First-principles data

| Crystal | Symmetry | Case | Functional | Remark | Result |
|---|---|---|---|---|---|
| amorphous 1:3:2 indium-gallium-zinc oxide | - | O atom (bonded to 1 In, 1 Ga and 1 Zn; 2.83 Å from the defect) at an O vacancy holding one H (charge -1; as H on metal; the missing O was bonded to 3 Ga; nearest metals Ga at 1.4 Å, In at 2.1 Å, Zn at 2.4 Å, Ga at 3.3 Å and Ga at 3.4 Å) | r²SCAN | such values missed their lab check; a learned potential made the glass; metals trap two of the electrons, and in HSE06 such forms are almost never as stable as charge +1 | ¹⁷O C_Q 4.86 MHz; quadrupolar asymmetry 0.18 |
| a polycrystalline bcc W interconnect line with a 1 nm nonconducting liner | - | trench twice as deep as wide, 295 K, diffuse walls, no grain boundaries | PBEsol with spin–orbit coupling + a Boltzmann-Landauer line model | not checked against measurements; some of the line model's inputs missed their lab checks | resistance per unit length for a 12 nm wide trench 505 Ω/μm |
| amorphous InGaZnO4 (cooled at 270 K/ps) | - | Zn atom (bonded to 4 O; 3.89 Å from the defect) at an O vacancy holding two H (charge 0; as two H on metals; the missing O was bonded to 1 In, 1 Ga and 2 Zn; nearest metals Ga at 1.8 Å, Zn at 2.0 Å, In at 2.2 Å, Zn at 2.3 Å and In at 3.6 Å) | LAK on r²SCAN geometries | such values missed their lab check; a learned potential made the glass | ⁶⁷Zn NQCC (C_Q) 25.0 MHz |
| N2 molecule at an interstitial site in amorphous InGaZnO with an In:Ga:Zn ratio of 2:1:1 | - | at a site beside a void where it rests at charge 0 as an N2 molecule, with N bonded to Zn at 2.24 Å, and N bonded to no metal, Fermi level at the conduction band minimum, against N2 gas | HISS | a learned potential made the glass; not checked against measurements; without dispersion; one site in one model | energy required to form the defect in charge state 0 1.57 eV |
| tetragonal (P42/nmc) ZrO2:Al with Al at a cation-site fraction of 6.25% and compensating V_O at an O-site fraction of 1.56% | - | stress-free, one quasi-random Zr30Al2O63 cell | HSE06 | not checked against measurements | orientationally averaged ε∞ 4.61 |
| gas-phase ion-pair formation e⁻ + tBuSH → tBu⁺ + SH⁻ + e⁻ | - | parent molecule: tert-butanethiol | PBE0-D3(BJ)//ωB97X-D3(BJ) | not checked against measurements | thermochemical threshold at 0 K 7.45 eV |
| bare Ru(0001) | - | inhibitor layer of hexanethiol (bound by HexSH → C6H13S* + ½ H2), 1.57 nm² cell | r²SCAN+rVV10 | this method missed its lab check on layers' densities and losses | reaction energy per added molecule from 3.8 to 4.4 per nm² -2.69 eV; reaction energy per added molecule from 4.4 to 5.1 per nm² -1.97 eV; reaction energy per added molecule from 5.1 to 5.7 per nm² -1.91 eV; reaction energy per added molecule from 5.7 to 6.3 per nm² -0.06 eV |
| Sn(NMe2)4 adsorbed on fluorinated wurtzite ZnO(10-10), with 11.9 F per nm² | - | coverage 0.75 per nm², intact | ωB97M-V//r²SCAN+rVV10 | not checked against measurements; the surface is metastable, as it has a lower form; a bond of the surface opens | adsorbate binding energy Eb (more negative = stronger binding) -2.60 eV |
| Cu2O(100) with 5.6 bridging OH per nm² (a model of copper's native oxide) | - | reaction O-H* + RuO4 → O* and (RuO4·H)*, 1.43 nm² cell | optB88-vdW//r²SCAN+rVV10 | r2SCAN+rVV10 missed its lab check on barriers | ΔE‡ relative to the separated reactants -1.02 eV |
| gas-phase dissociative ionization e⁻ + SnH3(tBu) → SnH3 + tBu⁺ + 2 e⁻ | - | - | B2GP-PLYP-D3(BJ)//ωB97X-D3(BJ) | not checked against measurements | thermochemical threshold at 0 K 9.25 eV |
| the gas-phase reaction CCl4 → CCl3 + Cl | - | - | CCSD(T)//PBE0-D3(BJ) | - | BDE at 298 K 281.4 kJ mol⁻¹ |
| gas-phase ion-pair process e⁻ + SiF2(NH2)2 → SiF2(NH2)⁺ + NH2⁻ + e⁻ | - | - | r²SCAN-D4//ωB97X-D3(BJ) | not checked against measurements | thermochemical threshold at 0 K 11.87 eV |
| gas-phase bond fission of Ga(GeH3)Cl2 yielding Ga(GeH3)Cl + Cl | - | - | B2GP-PLYP-D3(BJ)//ωB97X-D3(BJ) | not checked against measurements | bond dissociation energy (BDE) at 0 K 4.23 eV |
| aqueous species Ru(C7H3NO4)(H2O)3⁺ | - | distorted octahedral, doublet, ligand bound by 2 carboxyl O and 1 ring N; ligand, in any protonation state: dipicolinate | ωB97M-V/SMD//B3LYP-D4 with no outer waters | - | Ru IAO atomic charge 1.35 e; intrinsic atomic orbital charge on the dipicolinate ligand -0.98 e; average net charge per water ligand from IAO population analysis 0.21 e; IAO partial charge of the most positively charged hydrogen atom 0.452 e; unpaired spin population on the Ru atom 0.88 |
| Fe | Im-3m | in tension along [111], other stresses relaxed | PBEsol | - | ρv² of the slowest elastic wave at 15% elongation 26.5 GPa; ρv² of the slowest elastic wave at 22.5% elongation 3.1 GPa |
| amorphous SiO2 surface bearing 4.1 OH groups per nm² | - | reaction O-[C3H9Si]* + AlMe2(OiPr) → O-AlMe(OiPr)* + [C3H9Si]Me (AlMe2(OiPr) = isopropoxodimethylaluminium) at a full inhibitor layer of (dimethylamino)trimethylsilane (bound by SiMe3(NMe2) + H* → SiC3H9* + C2H7N; 2.8 per nm²), 1.45 nm² cell, gas at 10 Pa | transition-state theory on optB88-vdW//r²SCAN+rVV10 | not checked against measurements; one patch of a glass that a learned potential made; the slab has a lower form; with estimated vibrations | log k (base 10, k in s⁻¹) for the surface reaction from the adsorbed state at 250 °C -6.1 |
| MoI2* on Si-terminated t-MoSi2(112) | - | - | RPBE//rev-vdW-DF2 | the same calculation in rev-vdW-DF2 missed its lab check | formation energy with Mo(s), HI(g) and H2(g) as reference states -2.78 eV |
| reaction MoCp2* + H* → Mo(Cp)* + CpH* on Mo(111) | - | - | RPBE//rev-vdW-DF2 | this method puts whole depositions too far uphill | reaction energy with each species adsorbed separately -0.44 eV |
| a free-standing (111) film of 5 cation layers cut from monoclinic (P21/c) HfO2 | - | 1×2 cell, bare | r²SCAN on r²SCAN+rVV10 geometries | not checked against measurements | surface energy (mean of both faces) 1.5 J/m²; excess energy over the monoclinic bulk crystal (space group P21/c) 450.8 meV per cation; absolute vacuum-level difference between the two surfaces 0.00 eV |
| magnesium aluminium oxide spinel | Fd-3m | Fe incorporated on the Mg sublattice | r²SCAN | - | Bader charge of the Fe atom in charge state +2 1.85 e; Bader charge of the Fe atom in charge state +1 1.81 e; Bader charge of the Fe atom in charge state 0 1.39 e; Bader charge of the Fe atom in charge state -1 0.78 e |
| gas-phase protolysis Ir(C2H4)2Cp + CH3OH → Ir(C2H4)2(CH3O) + CpH | - | - | transition-state theory with Eckart tunneling on ωB97M-V//ωB97X-D3(BJ) | this method missed its lab check on rates | log₁₀[k∞(100 °C)/(cm³ molec⁻¹ s⁻¹)] -36.3; log₁₀[k∞(200 °C)/(cm³ molec⁻¹ s⁻¹)] -30.5; log₁₀[k∞(300 °C)/(cm³ molec⁻¹ s⁻¹)] -27.3; log₁₀[k∞(400 °C)/(cm³ molec⁻¹ s⁻¹)] -25.4 |
| β-Si3N4 | P63/m | Re on Si's site, net spin 1 μB at charge -4 and 2 μB at charge -5, in a metastable form at charge -4 | DD-r²SCAN | one charge is never the lowest (negative U); a lower electronic state was found; an unsure charge correction | (4−/5−) charge transition level above the VBM 4.94 eV; (4−/5−) charge transition level below the CBM 2.01 eV |
| otherwise H-terminated Si(001)-(2×1) with rebonded SB steps | - | reaction PH3(g) → PH2* + H* (dissociative adsorption) at the two atoms of the upper terrace's last dimer (bare Si and bare Si), 4.73 nm² cell | transition-state theory on HSE06-D3(BJ)//r²SCAN+rVV10 with a CCSD(T) cluster correction | r2SCAN+rVV10 missed its lab check on barriers | log10 of the rate constant in s⁻¹ from the adsorbed state at 800 °C 9.6; log10 of the rate constant in s⁻¹ from the adsorbed state at 1000 °C 10.1 |
| bare Ru(0001) versus methylated amorphous SiO2 (a model of SiOCH), with 2.8 Si-CH3 and 1.4 OH per nm² | - | initial uptake of bis(acetylacetonato)dicarbonylruthenium after the inhibitor (dimethylamino)trimethylsilane (100 Pa; a layer with a one-molecule gap in each cell wherever it stays, which leaves SiOCH with none), precursor at 10 Pa | transition-state theory on r²SCAN+rVV10 (no better than guessing on published processes) | this method missed its lab check on sticking probabilities; first steps on ideal surfaces, not a film's selectivity; one patch of a glass that a learned potential made; the slab may have a lower form; this approach missed its lab check on selectivity; uptake on Ru(0001) may be too high | log10 of the uptake selectivity for Ru(0001) over SiOCH (ratio of rates) at 250 °C 10.6; log10 of the uptake selectivity for Ru(0001) over SiOCH (ratio of rates) at 350 °C 10.0 |